First-principles data

Calculations on La3Pt3Bi4 in I-43d, cubic with r2SCAN+rVV10 yield an electronic DOS at the Fermi energy normalised by its emptier-side mean of 3.63 and an average density of states on the emptier side of 0.21 per eV per atom.
Calculations on Bi4InTe7 in P-3m1, trigonal with r2SCAN+rVV10 yield an electronic DOS at the Fermi energy normalised by its emptier-side mean of 0.87 and an average density of states on the emptier side of 0.38 per eV per atom.
Calculations on Zr2Ni3 in Cmcm, orthorhombic with r²SCAN yield an electronic DOS at the Fermi energy normalised by its emptier-side mean of 0.832 and an average density of states on the emptier side of 0.66 per eV per atom.